Calculated properties

| compound | case | functional | remark | infrared intensity lost (per cell, as that of one line of the same height) [km/mol] |
|---|---|---|---|---|
| bare Ru(0001) surface | loss peak (mostly the umbrella of CH3 bonded to Si) in the infrared difference spectrum (after less before, reacting groups only, field normal to the surface, 20 cm-1 line width) of the step Cl* + SiMe3* → SiMe3Cl (earlier: SiMe3Cl dissociates at its bond to Cl), 1.0 nm² cell | r2SCAN+rVV10 | not checked against measurements; the product may have lower forms | 1.5 |
| otherwise H-covered Si(110) | loss peak (mostly the Si-H stretch of SiH bonded to three Si) in the infrared difference spectrum (after less before, reacting groups only, field normal to the surface, 20 cm-1 line width) of the step AsH3(g) → AsH2* + H* (at two bonded surface atoms (bare Ge and bare Ge)), 1.3 nm² cell | r2SCAN+rVV10 | not checked against measurements; the product may have lower forms | 24 |
| hydroxylated h-La2O3(0001) slab carrying 10.0 OH groups per nm² | loss peak (mostly the O-H stretch of weakly hydrogen-bonded OH bonded to three La; the higher in wavenumber of 2 such) in the infrared difference spectrum (after less before, reacting groups only, field normal to the surface, 20 cm-1 line width) of the step O-HfCl3* + H2O → O-HfCl2(OH)* + HCl (earlier: HfCl4 binds at O-H and loses Cl as HCl), 1.2 nm² cell | r2SCAN+rVV10 | not checked against measurements; one of several forms of this termination; the product may have lower forms | 2.0 |
| α-cristobalite SiO2(101) with 4.9 single silanols per nm² | loss peak (mostly the Si-O stretch of O bonded to Hf and Si) in the infrared difference spectrum (after less before, reacting groups only, field normal to the surface, 20 cm-1 line width) of the step Hf-O-H* + Hf(NMe2)4 → Hf-O-Hf(NMe2)3* + HNMe2 (earlier: HfCl4 binds at O-H and loses Cl as HCl, then H2O replaces the grafted group's Cl with OH, releasing HCl (three times)), 1.6 nm² cell | r2SCAN+rVV10 | not checked against measurements; the product may have lower forms | 120 |
| (0001) face of beta-Si3N4 carrying 6.0 NH2 sites and 6.0 NH sites per nm² | loss peak (mostly the N-H stretch of hydrogen-bonded NH2 bonded to Si) in the infrared difference spectrum (after less before, reacting groups only, field normal to the surface, 20 cm-1 line width) of the step N-Hf(NH2)(NMe2)2* + NH3 → N-Hf(NH2)2(NMe2)* + HNMe2 (earlier: Hf(NMe2)4 binds at N-H and loses NMe2 as HNMe2, then NH3 replaces the grafted group's NMe2 with NH2, releasing HNMe2), 1.5 nm² cell | r2SCAN+rVV10 | not checked against measurements; the product may have lower forms | 89 |
| hydroxyl-terminated α-Al2O3(0001) (15.3 μ-OH/nm²) | loss peak (mostly the O-H stretch of OH bonded to two Al; the lower in wavenumber of 2 such) in the infrared difference spectrum (after less before, reacting groups only, field normal to the surface, 20 cm-1 line width) of the step O-H* + RuCp2 → O-Ru(C5H5)* + CpH, 1.4 nm² cell | r2SCAN+rVV10 | not checked against measurements; the product may have lower forms | 1.8 |
| amorphous InGaZnO4 with 6.9 OH/nm² | loss peak (mostly the Si-H stretch of SiH2 bonded to N and O; the lower in wavenumber of 2 such) in the infrared difference spectrum (after less before, reacting groups only, field normal to the surface, 20 cm-1 line width) of the step O-SiH2(NHtBu)* + H2O → O-SiH2(OH)* + tBuNH2 (earlier: SiH2(NHtBu)2 binds at O-H and loses NHtBu as tBuNH2), 1.2 nm² cell | r2SCAN+rVV10 | not checked against measurements; one small patch, and a learned potential made the glass; the product may have lower forms | 33 |
| hydrogen-covered 2×1 germanium (001) surface | loss peak (mostly the antisymmetric Ge-H stretch of GeH2 bonded to two Ge) in the infrared difference spectrum (after less before, reacting groups only, field normal to the surface, 20 cm-1 line width) of the step H* + H* → H2(g) (with both atoms from the first of two neighbouring top atoms that aren't dimerised (GeH-H and GeH-H); each site atom also has an outer H), 2.6 nm² cell | r2SCAN+rVV10 | not checked against measurements; the product may have lower forms | 19 |
| amorphous HfO2 with 6.7 OH/nm² | loss peak (mostly the bend of OH bonded to two Hf) in the infrared difference spectrum (after less before, reacting groups only, field normal to the surface, 20 cm-1 line width) of the step O-H* + O-HfCl3* → (O)2HfCl2* + HCl (earlier: HfCl4 binds at O-H and loses Cl as HCl), 1.2 nm² cell | r2SCAN+rVV10 | not checked against measurements; one small patch, and a learned potential made the glass; the product may have lower forms | 5.1 |